FeSi-type RuSi, P = 3 GPa by PBEsol -> volume 12.7 Å³/atom
GeBi2Te4 (R-3m, rhombohedral), P = 3 GPa by PBE -> electron effective mass 0.07 m_e
ZrVN2 (P-3m1) by RPBE -> magnetic moment 0.34 μB/atom
As2Te3 (C2/m, monoclinic), [100] axis strained uniaxially by -0.8% by PBE+D3(BJ) -> lowest optical phonon at the zone centre (negative if imaginary) 47.32 cm⁻¹